formula & symmetry & system & method & remark & substitution energy [eV] \\
\hline
CuIn2Bi2 & C2/c & Mg substituting for In, 1 in 12 & MACE-MPA-0 (machine-learned potential) & - & -0.31 \\
HfS$_4$Ti & - & $\mathrm{Ta_{Hf}}$ center in a sheet, 1 in every 6 substituted & DFT-HSE06 & doubtful & 1.94 \\
InPd$_3$Sn$_2$ & C2/m & $\mathrm{Cd_{In}}$ center, 1 in every 6 substituted & SevenNet-0 (machine-learned potential) & - & 0.26 \\
Sn5Ge7 & P2 & In substituting for Ge (site 4 of 4), 1 in 14 & DFT-PBEsol & - & 0.35 \\
Sr3Rh4Bi4 & I-42m & Cu substituting for Rh, 1 in 12 & BEEF-vdW & doubtful: it includes the strain energy of another functional's geometry & 0.43 \\
perovskite HfS$_3$Sr & - & $\mathrm{Sc_{Sr}}$ center, 1 in every 8 substituted & DFT-r2SCAN & doubtful & 1.58 \\
chalcopyrite GeP$_2$Zn & I-42d & $\mathrm{Ir_{Zn}}$ center, 1 in every 8 substituted & TM & doubtful: it includes the strain energy of another functional's geometry & 1.08 \\
B1 InP & - & $\mathrm{Pd_{In}}$ center, 1 in every 16 substituted & N12 & - & -0.45 \\
MgPd$_{14}$Sb & P4/mmm & $\mathrm{Pt_{Pd}}$ center (site 1 of 5), 1 in every 28 substituted & DFT-HSE06 & - & -0.01 \\
Fe3Ge & Pm-3m & Co substituting for Fe, 1 in 24 & DFT-PBEsol & - & 0.04 \\
PdRb$_2$Se$_2$ & Immm & $\mathrm{Ba_{Rb}}$ center, 1 in every 16 substituted & r2SCAN+SOC & doubtful: it includes the strain energy of another functional's geometry & -1.11 \\
NiAs-type AlP & - & $\mathrm{Te_{P}}$ center, 1 in every 18 substituted & vdW-DF-C09 & doubtful: it includes the strain energy of another functional's geometry & 0.37 \\
stannite Cu2HgGeS4 & I-42m & Si substituting for Hg, 1 in 4 & TM & doubtful: it includes the strain energy of another functional's geometry & 0.63 \\
MoNb$_{14}$Rh & P4/mmm & $\mathrm{Ta_{Nb}}$ center (site 1 of 5), 1 in every 28 substituted & DFT-r2SCAN & - & -0.04 \\
Al$_3$Cu$_2$PdZr$_3$ & P-62m & $\mathrm{Au_{Cu}}$ center, 1 in every 12 substituted & DFT-PBEsol & - & -0.68 \\
zircon-type HfO$_4$Si & - & $\mathrm{Pd_{Hf}}$ center, 1 in every 8 substituted & DFT-PBEsol & - & 12.53 \\
Ta3MnSe8 & Imm2 & Bi substituting for Se (site 4 of 4), 1 in 16 & r2SCAN+rVV10 & not the ground state & 0.81 \\
SrCuAl2 & R-3m & Zr substituting for Sr, 1 in 8 & DFT-PBEsol & - & 0.62 \\
NbRh & Pmma & Au substituting for Rh (site 1 of 2), 1 in 12 & DFT-PBEsol & - & 0.52 \\
GaInP$_2$ & P-4m2 & $\mathrm{Al_{Ga}}$ center (site 3 of 3), 1 in every 8 substituted & DFT-r2SCAN & - & -0.44 \\
rock-salt GaN & - & $\mathrm{Cr_{Ga}}$ center, 1 in every 27 substituted & r2SCAN+rVV10 & - & -1.23 \\
Al$_2$IrRu$_3$Ti$_2$ & P4/mmm & $\mathrm{Mo_{Ru}}$ center (next to 4 Al and 4 Ti), 1 in every 12 substituted & N12 & doubtful: it includes the strain energy of another functional's geometry & 2.09 \\
SrMgIn3 & I-4m2 & Pb substituting for In (5-fold site), 1 in 15 & DFT-r2SCAN & - & 0.28 \\
Cd$_2$S$_3$Se$_3$Zn$_4$ & Pm & $\mathrm{In_{Zn}}$ center (site 1 of 4), 1 in every 8 substituted & DFT-PBEsol & - & 1.36 \\